{"formula": "RbTbS2(10-14) (R-3m)/AlF3(11-20) (R-3c)", "xc": "r2SCAN+rVV10 with HSE06 band edges", "remark": "4f levels left out", "valence band offset ΔE_v (positive if lower in AlF3) [eV]": 6.49, "conduction band offset ΔE_c (positive if lower in AlF3) [eV]": -1.14}
{"formula": "CdP2(100) (Pna2_1)/Si(110) (Fd-3m)", "xc": "r2SCAN+rVV10 with HSE06 band edges", "valence band offset ΔE_v (positive if lower in Si) [eV]": -0.591, "conduction band offset ΔE_c (positive if lower in Si) [eV]": 0.410}